{"formula": "atomic nitrogen on Cu(111)", "case": "5 N* per cell, areal density 9.9 nm⁻², weakest-binding N at its minimum-energy site, other N* staying adsorbed", "xc": "rev-vdW-DF2", "remark": "the layer reconstructs the surface, and other reconstructions may be lower; metastable, as a structure with two adatoms bonded lies lower", "height of N above the clean surface's top atoms [Å]": 1.11, "distance from N to the nearest Cu [Å]": 1.80, "distance from N to the nearest other N of the layer [Å]": 2.88, "Bader charge of N [e]": -0.72}